{"formula": "Zr2ZnN", "sg": "R-3m", "case": "(11-20)-oriented surface, 4.9 Å thin film", "xc": "DFT (r2SCAN)", "surface energy σ [J m-2]": 1.87}
{"formula": "Zr2Pt2AlBi", "sg": "I-42d", "case": "(110)-oriented surface, 11.2 Å thin film", "xc": "PET-OMat-S+D3(BJ) (machine-learned potential)", "surface energy σ [J m-2]": 1.97}
{"formula": "SrZn2F6", "sg": "P-31m", "case": "(11-20)-oriented surface, 10.6 Å thin film", "xc": "optB88-vdW", "remark": "doubtful: it includes the strain energy of another functional's geometry", "surface energy σ [J m-2]": 0.69}
{"formula": "MgHfAs2", "sg": "R-3m", "case": "(10-10) surface, 6.6 Å film", "xc": "hybrid DFT (HSE06)", "remark": "doubtful: it includes the strain energy of another functional's geometry", "surface energy σ [J m-2]": 1.23}
{"formula": "Ca2Zn2SiGe", "sg": "P-6m2", "case": "(11-20) surface, 4.2 Å film", "xc": "DFT (r2SCAN)", "surface energy σ [J m-2]": 1.08}
{"formula": "Al5P3As2", "sg": "C2", "case": "(100)-oriented surface, 17.6 Å thin film", "xc": "HISS", "remark": "doubtful: it includes the strain energy of another functional's geometry", "surface energy σ [J m-2]": 1.72}
{"formula": "TaNbWMo3", "sg": "P21/m", "case": "(100) surface, 13.5 Å film", "xc": "HSEsol", "remark": "doubtful: it includes the strain energy of another functional's geometry", "surface energy σ [J m-2]": 3.39}
{"formula": "Cd2HgSSe2", "sg": "Cmc21", "case": "(010)-oriented surface, 11.0 Å thin film", "xc": "hybrid DFT (HSE06)", "surface energy σ [J m-2]": 0.24}
{"formula": "In2MnZr2S6", "sg": "C2/m", "case": "(010)-oriented surface, 16.3 Å thin film", "xc": "DFT (r2SCAN)", "remark": "not the ground state", "surface energy σ [J m-2]": 0.80}
{"formula": "W6Ni7", "sg": "R-3m", "case": "(10-11) surface, 8.0 Å film", "xc": "EAM (force field)", "surface energy σ [J m-2]": 2.69}
{"formula": "Sr2Ca", "sg": "I4/mmm", "case": "(110)-oriented surface, 8.7 Å thin film", "xc": "hybrid DFT (HSE06)", "remark": "doubtful: it includes the strain energy of another functional's geometry", "surface energy σ [J m-2]": 0.36}
{"formula": "EuIrSn2", "sg": "Cmcm", "case": "(010) surface, 16.5 Å film", "xc": "hybrid DFT (HSE06)", "remark": "doubtful: it includes the strain energy of another functional's geometry", "surface energy σ [J m-2]": 0.71}
{"formula": "BaZnP", "sg": "C2/m", "case": "(110)-oriented surface, 11.7 Å thin film", "xc": "DFT (PBEsol)", "surface energy σ [J m-2]": 0.79}
{"formula": "Y6PdBi2", "sg": "P-62m", "case": "(10-10)-oriented surface, 7.2 Å thin film", "xc": "r2SCAN+D3(BJ)-ATM", "surface energy σ [J m-2]": 0.99}
{"formula": "Sc5C", "sg": "R-3m", "case": "(11-20)-oriented surface, 4.9 Å thin film", "xc": "DFT (r2SCAN)", "surface energy σ [J m-2]": 1.57}
{"formula": "TiGeO4", "sg": "I-4m2", "case": "(100)-oriented surface, 7.4 Å thin film", "xc": "rigid-ion Morse (force field)", "surface energy σ [J m-2]": 1.68}